| Crystal | Space group | Method | Heat of formation [eV/atom] |
|---|---|---|---|
| tetragonal ordered ZrCuSiAs0.5P0.5 | #99 | r2SCAN-L | -0.66 |
| orthorhombic Cu3Zn2Al | #65 | HSE06 | -0.17 |
| rhombohedral ZnBi2SnO6 | #146 | SevenNet-0 (machine-learned potential) | -1.40 |
| tetragonal Pd2InHf | #123 | MACE-MPA-0 (machine-learned potential) | -0.66 |